Computed values

Ba2YZrO6 (C2/m) (+1.5% biaxial strain in the (010) plane) was studied in SCAN, where its N(E) within ~0.2 eV of E_F equals 0.997 states/eV per atom.
tetrataenite (NiFe) (+6.75% shear strain between [001] and [110]) was studied in DFT (LDA), where its N(E) within ~0.2 eV of E_F equals 0.761 states/eV per atom, its average electron speed at the Fermi level equals 3.874 10⁵ m/s, its spin polarization around the Fermi energy equals -6.15 %, its maximum site-projected spin moment equals 2.327 μ_B, its strain energy equals 24.35 meV atom⁻¹ and its shear stress τ equals 11.11 GPa. When unstrained Fe0.5Ni0.5 (alloy, Fm-3m) is measured, the ordered moment is 2.6 μB (for Fe, neutron diffraction and magnetometry).
Within MS0, Hf4Zr2FeAs2 (Amm2) is found to have a N(E) within ~0.2 eV of E_F of 0.836 states/eV per atom.
Within r²SCAN-L, Pd5Ag2As (No. 139) (-0.75% biaxial strain in the (110) plane) is found to have a N(E) within ~0.2 eV of E_F of 0.479 states/eV per atom.
V5Ru3 (P4/mmm) (+1.5% biaxial strain in the (001) plane) was studied in DFT (LDA), where its N(E) within ~0.2 eV of E_F equals 1.139 states/eV per atom.
Within optB88-vdW, Lu5BiTe4 (No. 71) (on the lattice of Lu5BiSe4) (remark: doubtful) is found to have a N(E) within ~0.2 eV of E_F of 0.388 states/eV per atom.
Within DFT (PBEsol), LaAu2ZnGe (P4/nmm) (remark: doubtful) is found to have a N(E) within ~0.2 eV of E_F of 0.537 states/eV per atom.
Co4RuNi (No. 187) was studied in r²SCAN+SOC, where its N(E) within ~0.2 eV of E_F equals 0.777 states/eV per atom, its maximum site-projected spin moment equals 1.893 μ_B and its largest single-atom μ_orb (magnitude) equals 0.079 μ_B.
Within rVV10, HfTaSeTe3 (No. 6) is found to have a N(E) within ~0.2 eV of E_F of 0.502 states/eV per atom.
Hf4AlC2Se (No. 187) (+1.5% biaxial strain in the (0001) plane, other dimensions held) was studied in DFT (r2SCAN), where its N(E) within ~0.2 eV of E_F equals 0.181 states/eV per atom, its strain energy equals 8.513 meV atom⁻¹ and its mean in-plane stress σ_∥ (positive = tensile) equals 5.471 GPa.
Within WC, HfFe2In (No. 123) (on the lattice of TiFe2In) is found to have a N(E) within ~0.2 eV of E_F of 0.960 states/eV per atom, an average electron speed at the Fermi level of 1.823 10⁵ m/s, a spin polarization around the Fermi energy of -79.84 % and a maximum site-projected spin moment of 0.595 μ_B.
Within DFT (PBEsol), iridium tetrafluoride (No. 43) (-0.5% biaxial strain in the (100) plane) is found to have a N(E) within ~0.2 eV of E_F of 0.698 states/eV per atom, a spin polarization around the Fermi energy of -89.40 %, a maximum site-projected spin moment of 0.657 μ_B, a strain energy of 0.280 meV atom⁻¹ and a mean in-plane stress σ_∥ (positive = tensile) of -0.227 GPa.
Pd2GeSe6 (No. 12) was studied in DFT (r2SCAN), where its N(E) within ~0.2 eV of E_F equals 0.226 states/eV per atom.
Within DFT (PBEsol), MnFe2Ga (P4/mmm) is found to have a N(E) within ~0.2 eV of E_F of 0.864 states/eV per atom, an average electron speed at the Fermi level of 2.706 10⁵ m/s, a spin polarization around the Fermi energy of 16.79 %, a maximum site-projected spin moment of 2.127 μ_B, an E_MCA (positive: easy axis, negative: easy plane) of 0.007 meV atom⁻¹ and a MAE per unit volume (positive for easy-axis anisotropy) of 0.095 MJ/m³.
MnCu4Al5 (No. 123) was studied in DFT (PBEsol), where its N(E) within ~0.2 eV of E_F equals 0.351 states/eV per atom, its maximum site-projected spin moment equals 1.084 μ_B and its orbital moment m_orb of the most strongly magnetic element equals 0.023 μ_B.
ScAuPd4 (No. 216) was studied in PBEsol+U, where its N(E) within ~0.2 eV of E_F equals 0.610 states/eV per atom.
ScPd2Cd (No. 225) was studied in AM05, where its N(E) within ~0.2 eV of E_F equals 0.574 states/eV per atom and its average electron speed at the Fermi level equals 6.276 10⁵ m/s.
Within HSE12, Nb8Si (No. 139) is found to have a N(E) within ~0.2 eV of E_F of 0.652 states/eV per atom.
Ti2VAu (No. 131) was studied in DFT (r2SCAN), where its N(E) within ~0.2 eV of E_F equals 0.767 states/eV per atom.
Zr6AuBi2 (P-62m) was studied in WC, where its N(E) within ~0.2 eV of E_F equals 0.698 states/eV per atom.
C15 CaNi2 (No. 227) was studied in optPBE-vdW, where its N(E) within ~0.2 eV of E_F equals 0.899 states/eV per atom, its polycrystalline shear modulus in the Voigt-Reuss-Hill approximation equals 41.30 GPa, its E_VRH equals 107.6 GPa, its elastic tensor component C11 equals 135.7 GPa, its elastic tensor component C12 equals 68.55 GPa and its elastic tensor component C44 equals 47.43 GPa.
Within DFT (PBEsol), Co3Zn2Ge (No. 164) is found to have a N(E) within ~0.2 eV of E_F of 0.415 states/eV per atom.
UCoSb (No. 216) was studied in DFT (LDA) (remark: doubtful: the cell isn't fully relaxed), where its N(E) within ~0.2 eV of E_F equals 2.108 states/eV per atom, its average electron speed at the Fermi level equals 0.805 10⁵ m/s, its spin polarization around the Fermi energy equals 63.74 % and its maximum site-projected spin moment equals 1.746 μ_B.
Hf2ZrVN4 (No. 47) (at 3 GPa) was studied in DFT (r2SCAN), where its N(E) within ~0.2 eV of E_F equals 0.270 states/eV per atom, its spin polarization around the Fermi energy equals -4.30 % and its maximum site-projected spin moment equals 1.932 μ_B.
Within BEEF-vdW, V3Fe (No. 223) is found to have a N(E) within ~0.2 eV of E_F of 0.851 states/eV per atom.
MgCu2SiTe4 (No. 38) was studied in DFT (r2SCAN), where its N(E) within ~0.2 eV of E_F equals 0.241 states/eV per atom.
WPt4Cu3 (No. 139) was studied in HSE12s, where its N(E) within ~0.2 eV of E_F equals 0.296 states/eV per atom.
Nb2AgO6 (No. 2) was studied in LDA+U (remark: doubtful: a missing or small moment may come from starting with too little spin, or none), where its N(E) within ~0.2 eV of E_F equals 0.287 states/eV per atom.
Within SG4, BaPd2AsSb (No. 139) (+2.25% shear strain between [001] and [110]) is found to have a N(E) within ~0.2 eV of E_F of 0.456 states/eV per atom.
Within DFT (PBEsol), Ag4Sn (No. 166) is found to have a N(E) within ~0.2 eV of E_F of 0.302 states/eV per atom.
Sr2Ni2As2N (C2/m) was studied in DFT (PBEsol), where its N(E) within ~0.2 eV of E_F equals 0.592 states/eV per atom, its polycrystalline shear modulus in the Voigt-Reuss-Hill approximation equals 34.60 GPa, its E_VRH equals 88.83 GPa, its Poisson's ratio ν_H in the Hill approximation equals 0.283, its polycrystalline longitudinal sound velocity equals 4.393 km s⁻¹ and its speed of sound (shear waves, polycrystal) equals 2.414 km s⁻¹.
Within GFN1-xTB (tight binding), titanium(III) sulfide (No. 148) (remark: doubtful: it relaxed to a cell whose proportions differ from the given one's by over 8%) is found to have a N(E) within ~0.2 eV of E_F of 3.901 states/eV per atom.